Simulation summary

With DFT (r2SCAN), we obtain for monolayer AlInS2Se in the α-In2Se3 structure (bottom to top: S-Al-Se-In-S) (polar structure (tetrahedral metal below), homogeneous polarization reversal with the lattice held fixed) (remark: not checked against measurements) a switching barrier (from the polar form) of 204.22 meV per 5-atom cell and a switching barrier (back from the reversed form) of 51.26 meV per 5-atom cell. Calculations on monolayer α-In2Se3-type Ga2SSe2 whose planes run S, Ga, Se, Ga, Se from the bottom (polar structure (tetrahedral metal below), homogeneous polarization reversal with the lattice held fixed) with r2SCAN+rVV10 (remark: not checked against measurements) yield a switching barrier (from the polar form) of 88.30 meV per 5-atom cell and a switching barrier (back from the reversed form) of 56.71 meV per 5-atom cell.